Computed values

compound; symmetry; case; functional; energy relative to the unstrained cell [meV/atom]; mean in-plane stress, positive in tension [GPa]
LiSnAs; R-3m, #166; -2% biaxial strain in the (10-10) plane; r2SCAN; 4.595; -1.737